{"compound": "dhcp aluminum", "system": "neutral lattice vacancy (site 1 of 2), 36-atom simulation cell, with respect to the elemental phases", "method": "r²SCAN", "formation energy [eV]": 0.79}
{"compound": "Ba5BiAs2", "space_group": "No. 140", "system": "neutral Bi monovacancy, 32-atom simulation cell, with respect to the elemental phases", "method": "PET-MAD-S 1.6 (machine-learned potential)", "formation energy [eV]": 3.97}
{"compound": "ordered Sn0.125Ge0.625Si0.25", "space_group": "No. 25", "system": "neutral Sn monovacancy, 32-atom simulation cell, with respect to the elemental phases", "method": "MACE-MPA-0 (machine-learned potential)", "formation energy [eV]": 1.89}
{"compound": "Mg2Pt5Sb", "space_group": "No. 55", "system": "neutral Pt monovacancy (site 2 of 3), 32-atom simulation cell, with respect to the elemental phases", "method": "MACE-MPA-0 (machine-learned potential)", "formation energy [eV]": 0.90}
{"compound": "InGa2Al5P8", "space_group": "No. 6", "system": "neutral Al-on-Ga antisite (site 1 of 2), 32-atom simulation cell, with respect to the elemental phases", "method": "r2SCAN+rVV10", "formation energy [eV]": -0.46}
{"compound": "ScZr2ZnN", "space_group": "No. 123", "system": "neutral Zr monovacancy, 30-atom simulation cell, with respect to the elemental phases", "method": "LDA", "remark": "doubtful: it includes the strain energy of another functional's geometry", "formation energy [eV]": 2.90}
{"compound": "Ta3V7Ge6", "space_group": "No. 189", "system": "neutral Ta-on-vanadium antisite (5-fold site), 32-atom simulation cell, with respect to the elemental phases", "method": "r²SCAN", "formation energy [eV]": -0.11}
{"compound": "BaFe2Al9", "space_group": "P6/mmm", "system": "neutral Al-on-Fe antisite, 24-atom cell, from the pure elements", "method": "PBEsol", "formation energy [eV]": 2.25}
{"compound": "FeCo2", "space_group": "No. 160", "system": "neutral Fe monovacancy (6-fold site), 24-atom supercell, Fe-rich conditions", "method": "GAM", "remark": "doubtful: it includes the strain energy of another functional's geometry", "formation energy [eV]": -0.30}
{"compound": "Mg14YSn", "space_group": "No. 38", "system": "neutral Mg monovacancy (site 4 of 7), 32-atom simulation cell, with respect to the elemental phases", "method": "PBEsol", "formation energy [eV]": 0.99}
{"compound": "ScBiTe3", "system": "neutral Sc-on-Bi antisite in a sheet, 35-atom simulation cell, with respect to the elemental phases", "method": "r2SCAN+D3(BJ)-ATM", "formation energy [eV]": -2.97}
{"compound": "MoN (molybdenum mononitride)", "space_group": "No. 194", "system": "neutral N monovacancy, 32-atom supercell, N-rich conditions", "method": "PET-OMat-S (machine-learned potential)", "formation energy [eV]": 1.21}
{"compound": "GaAl6PAs6", "space_group": "No. 160", "system": "neutral As-on-Al antisite (site 3 of 6), 42-atom simulation cell, with respect to the elemental phases", "method": "OFR2", "remark": "doubtful: it includes the strain energy of another functional's geometry", "formation energy [eV]": 2.47}
{"compound": "LaIr2Al3", "space_group": "No. 63", "system": "neutral Ir-on-Al antisite (9-fold site), 24-atom simulation cell, with respect to the elemental phases", "method": "PBEsol", "formation energy [eV]": 1.03}
{"compound": "Mg2YCu9", "space_group": "No. 12", "system": "neutral Mg monovacancy, 36-atom simulation cell, with respect to the elemental phases", "method": "HSE06", "remark": "doubtful: it includes the strain energy of another functional's geometry", "formation energy [eV]": 1.71}
{"compound": "CdSnS2", "space_group": "No. 123", "system": "neutral H in an interstitial position, 32-atom simulation cell, with respect to the elemental phases", "method": "r2SCAN+D3(BJ)", "formation energy [eV]": 1.18}